Simulation summary

* In-Ga-Zn oxide (amorphous, 1:3:6 metal atomic ratio), Zn atom (bonded to 4 O; 3.70 Å from the defect) at interstitial H (charge -1; as H on metal; nearest metals Zn at 1.6 Å, Zn at 1.7 Å, Zn at 2.8 Å, Zn at 2.8 Å and Ga at 2.9 Å): LAK on r2SCAN geometries (remark: such values missed their lab check; a learned potential made the glass; usually not the lowest form at this charge; includes a lasting rearrangement of the glass) quadrupole coupling C_Q of ⁶⁷Zn -14.3 MHz
* amorphous In-Zn-O with In:Zn = 1:5, Zn atom (bonded to 5 O; to 4 O without the defect; 3.86 Å from the defect) at interstitial H (charge -1; as H on metal; nearest metals Zn at 1.7 Å, In at 1.9 Å, In at 2.8 Å, Zn at 2.8 Å and Zn at 2.9 Å): r2SCAN meta-GGA (remark: such values missed their lab check; a learned potential made the glass; usually not the lowest form at this charge) quadrupole coupling C_Q of ⁶⁷Zn -10.9 MHz, field-gradient asymmetry η 0.80
* amorphous In-Zn-O with In:Zn = 2:1, Zn atom (bonded to 4 O; 3.77 Å from the defect) at interstitial H (charge +1; as a hydroxyl; nearest metals In at 2.6 Å, In at 2.7 Å, In at 2.7 Å, Zn at 2.8 Å and In at 2.9 Å): r2SCAN meta-GGA (remark: such values missed their lab check; a learned potential made the glass; includes a lasting rearrangement of the glass) quadrupole coupling C_Q of ⁶⁷Zn 35.4 MHz, field-gradient asymmetry η 0.48
* low-density a-InGaZnO4 model with ρ = 5.24 g·cm⁻³, Zn atom (bonded to 4 O; 3.10 Å from the defect) at interstitial H (charge -1; as a hydroxyl; nearest metals Zn at 2.5 Å, Zn at 2.6 Å, In at 2.8 Å, Ga at 2.9 Å and Zn at 3.1 Å): LAK on r2SCAN geometries (remark: such values missed their lab check; a learned potential made the glass; the structure isn't a minimum in HSE06; metals trap two of the electrons, and in HSE06 such forms are almost never as stable as charge +1) quadrupole coupling C_Q of ⁶⁷Zn 12.5 MHz
* amorphous Ga-Zn oxide (Ga:Zn = 1:2), Zn atom (bonded to 4 O; 3.60 Å from the defect) at interstitial H (charge +1; as a hydroxyl; nearest metals Zn at 2.5 Å, Ga at 2.5 Å, Zn at 2.6 Å, Zn at 2.9 Å and Zn at 3.1 Å): r2SCAN meta-GGA (remark: such values missed their lab check; a learned potential made the glass) quadrupole coupling C_Q of ⁶⁷Zn 17.5 MHz, field-gradient asymmetry η 0.66
* amorphous In-Zn-O with In:Zn = 1:2, Zn atom (bonded to 4 O; to 5 O without the defect; 3.87 Å from the defect) at an O vacancy holding one H (charge -1; as H on metal; the missing O was bonded to 4 Zn; nearest metals Zn at 1.7 Å, Zn at 1.8 Å, Zn at 2.3 Å, Zn at 3.2 Å and Zn at 3.4 Å): HSE06 on r2SCAN geometries (remark: such values missed their lab check; a learned potential made the glass; it may ionize in a larger cell; metals trap two of the electrons, and in HSE06 such forms are almost never as stable as charge +1; includes a lasting rearrangement of the glass; the sign means little, as η is near 1) quadrupole coupling C_Q of ⁶⁷Zn 10.8 MHz
* In-Ga-Zn oxide (amorphous, 5:1:6 metal atomic ratio), Zn atom (bonded to 5 O at 2.01 to 2.38 Å), quenched, defect-free, sample ID 6: r2SCAN meta-GGA (remark: such values missed their lab check; a learned potential made the glass; the sign means little, as η is near 1) quadrupole coupling C_Q of ⁶⁷Zn -22.5 MHz, field-gradient asymmetry η 0.99
* amorphous In-Zn-O with In:Zn = 1:3, Zn atom (bonded to 4 O; 3.82 Å from the defect) at interstitial H (charge -1; as a hydroxyl; nearest metals Zn at 2.3 Å, Zn at 2.5 Å, Zn at 2.7 Å, In at 2.7 Å and In at 2.7 Å): r2SCAN meta-GGA (remark: such values missed their lab check; a learned potential made the glass; it may ionize in a larger cell; metals trap two of the electrons, and in HSE06 such forms are almost never as stable as charge +1) quadrupole coupling C_Q of ⁶⁷Zn 19.8 MHz, field-gradient asymmetry η 0.56
* amorphous Ga-Zn oxide (Ga:Zn = 1:5), Zn atom (neighbours O at 1.93, 1.99 and 2.13 Å; H at 1.61 Å; nearest metal Ga at 2.69 Å; 1.61 Å from the defect) at an O vacancy holding one H (charge -1; as H on metal; the missing O was bonded to 1 Ga and 3 Zn; nearest metals Ga at 1.6 Å, Zn at 1.8 Å, Zn at 2.1 Å, Zn at 2.7 Å and Ga at 3.2 Å): HSE06 on r2SCAN geometries (remark: such values missed their lab check; a learned potential made the glass; metals trap two of the electrons, and in HSE06 such forms are almost never as stable as charge +1) quadrupole coupling C_Q of ⁶⁷Zn 22.1 MHz, field-gradient asymmetry η 0.69
* amorphous Ga-Zn-O with Ga:Zn = 2:1, Zn atom (bonded to 6 O; 4.00 Å from the defect) at interstitial H (charge -1; as H on metal; nearest metals Ga at 1.6 Å, Zn at 1.9 Å, Ga at 3.0 Å, Ga at 3.3 Å and Ga at 3.6 Å): r2SCAN meta-GGA (remark: such values missed their lab check; a learned potential made the glass; usually not the lowest form at this charge; includes a lasting rearrangement of the glass) quadrupole coupling C_Q of ⁶⁷Zn -23.3 MHz, field-gradient asymmetry η 0.33
* amorphous Ga-Zn-O with Ga:Zn = 5:1, Zn atom (bonded to 4 O; 3.79 Å from the defect) at an O vacancy with one H 2.8 Å away (charge -1; as H on metal; the missing O was bonded to 3 Ga; the metals nearest to the vacant site are Ga at 1.5 Å, Ga at 1.6 Å, Ga at 2.3 Å, Ga at 2.9 Å and Ga at 3.1 Å): r2SCAN meta-GGA (remark: such values missed their lab check; a learned potential made the glass; metals trap two of the electrons) quadrupole coupling C_Q of ⁶⁷Zn 13.3 MHz, field-gradient asymmetry η 0.32
* amorphous In-Zn-O with In:Zn = 1:1, Zn atom (bonded to 4 O; 3.76 Å from the defect) at an O vacancy with one H 4.6 Å away (charge -1; as H on metal; the missing O was bonded to 3 In and 1 Zn; the metals nearest to the vacant site are In at 1.7 Å, In at 2.3 Å, In at 2.5 Å, In at 2.5 Å and Zn at 3.5 Å): r2SCAN meta-GGA (remark: such values missed their lab check; a learned potential made the glass; it may ionize in a larger cell; metals trap two of the electrons, and in HSE06 such forms are almost never as stable as charge +1) quadrupole coupling C_Q of ⁶⁷Zn 25.6 MHz, field-gradient asymmetry η 0.51